| crystal | symmetry | system | functional | remark | cell spin magnetic moment [μ_B] | largest single-site spin moment (m_max) [μ_B] |
|---|---|---|---|---|---|---|
| Ba3OS2 | P-3m1 | neutral barium vacancy (next to 6 S), 24-atom cell | DFT (PBEsol) | - | 1.99 | 0.219 |
| Sb2STe2 | Cm | bromine replacing sulfur (3-fold site), 1 in 6 | HSE06+D3(BJ) | doubtful | 0.000 | 0.000 |